GGA-PBEsol gives L12 TiIr₃ (at 8 GPa) a density of states within about 0.2 eV of the Fermi energy of 0.656 states/eV per atom and a mean Fermi speed of 5.046 10⁵ m/s.

r²SCAN gives HfZr2Zn3 [I4/mmm] a formation energy of -0.30 eV per atom.

HSE predicts that IrAl₅ [P4/mmm] (remark: doubtful: it includes the strain energy of another functional's geometry) has a formation energy of -0.37 eV per atom.

PET-MAD-S 1.6+D3(BJ) (machine-learned potential) predicts that Cd5ZnS4Te2 [P3m1] has a V/N of 26.9 Å3/atom.

GGA-PBEsol gives Cd₄Mg₂SeTe₅ [Cm] (on the lattice of Hg4Mg2SeTe5) a calculated smallest direct gap of 1.025 eV.

HSE12 predicts that Ta₂Re [I4/mmm] (on the lattice of Ta2Cr) has a bulk modulus K of 335 GPa.

TPSS predicts that ordered Hf₀.₇₅Ti₀.₂₅TaSi [Amm2] (-3% uniaxial strain along [010]) has a density of states within about 0.4 eV of the Fermi energy of 0.487 states/eV per atom.

MACE-MPA-0+D3(BJ) (machine-learned potential) gives Ba₂Y₂Si₂O [I4/mmm] a bulk modulus K of 58 GPa.

GW (G0W0 from r²SCAN) predicts that MgZn4SSe4 [R3m] (+1.5% biaxial strain in the (10-10) plane) has a calculated band gap of 2.67 eV.

r²SCAN predicts that ScCo₂Sn [P4/mmm] (P4/mmm order with 67% unlike pairs) (remark: doubtful) has an orbital magnetic moment μ_L of the most magnetic species of 0.032 μ_B and an energy difference ΔE with respect to the Fm3̄m ordered configuration of 106.7 meV/atom.

r²SCAN gives Fe2Ga3 [P-3m1] an elastic constant C13 of 33.27 GPa, an elastic constant C33 of 283.5 GPa, an elastic constant C44 of 53.61 GPa, a maximum site-projected spin moment of 2.462 μ_B, an orbital magnetic moment μ_L of the most magnetic species of 0.057 μ_B and a Poisson's ratio (Hill) of 0.254.

GGA-PBEsol gives Fe₅Ge [P3̄m1] a formation energy of -0.11 eV per atom.

GGA-PBEsol predicts that ordered AlP₀.₂Sb₀.₈ [I4̄] has a formation energy of -0.19 eV per atom.

AM05 gives CrGaB2O6 [R-3] (spins parallel) a net spin moment of 0.30 μB/atom.

DFT-LDA gives Ba₄Pt [Pm3̄m] a Poisson's ratio (Hill) of 0.344, a v_L (polycrystal) of 2.777 km/s, an aggregate shear-wave velocity V_S of 1.355 km/s and a Debye temperature Θ_D from the average sound velocity of 127.8 K.

MACE-MPA-0 (machine-learned potential) predicts that Ti₂WHf₃ [P4/mmm] has a V/N of 19.7 Å3/atom.

HSE06+D3 predicts that C₁₄H₁₂Br₄ [P1̄] (at 0.5 GPa) has an electron band mass of 1.02 mₑ.

DFT-LDA predicts that Y₆In₂CN [P4/mmm] has a density of states within about 0.2 eV of the Fermi energy of 0.339 states/eV per atom.

PET-MAD-S 1.6 (machine-learned potential) gives Hf₂C [P3̄m1] an elastic constant C11 of 248.2 GPa, an elastic constant C12 of 49.18 GPa, an elastic constant C13 of 30.53 GPa, an elastic constant C33 of 268.5 GPa and an elastic constant C44 of -54.66 GPa.

GGA-PBEsol predicts that Rh₄CoNiZn₆ [I4/mmm] has a formation energy of -0.28 eV per atom.

evGW0@r²SCAN gives S [Pnnm] (+0.8% biaxial strain in the (010) plane) a calculated band gap of 3.84 eV. Measurements on unstrained S (Fddd) find a band gap of 2.65 eV (direct).

r²SCAN predicts that In4N3P [Cm] (+0.8% biaxial strain in the (001) plane) has a strain energy E_s of 1.116 meV/atom and a mean biaxial stress (tension positive) of 1.400 GPa.

HSE gives Ti₅Ir₆Al [Immm] a calculated band gap of 0.00 eV.

HSE predicts that C14H24N2NiO15P4 [C2/c] (-1% biaxial strain in the (001) plane) has a maximum site-projected spin moment of 1.742 μ_B.